DFT results

According to r2SCAN+rVV10, the reaction La-O + HF → La-F + H-O of one molecule with one La-O bond in a-La2Hf2O7 (at one 2.43 Å bond picked for a low transition state, with the attacked La bonded to 5 O, and the leaving O to 1 Hf and 2 La at angles of 118° and 129° to the bond, before the molecule comes) (remark: a learned potential made the glass) has an atoms-in-molecules (AIM) charge on the La undergoing attack of 2.14 e and a Bader charge q(O) of the leaving atom of -1.34 e. According to r2SCAN+rVV10, the reaction La-O + CH3OH → La-OCH3 + H-O of one molecule with one La-O bond in amorphous LaAlO3 (at one 2.68 Å bond picked as typical, with the attacked La bonded to 6 O, and the leaving O to 1 Al and 3 La at angles of 92°, 100° and 141° to the bond, with the molecule beside it, before it reacts) (remark: a learned potential made the glass; other bonds change too) has an atoms-in-molecules (AIM) charge on the La undergoing attack of 2.18 e, a Bader charge q(O) of the leaving atom of -1.50 e, a q_Bader(O of the molecule) of -1.26 e and a Bader effective charge of the H atom that undergoes transfer of 0.63 e.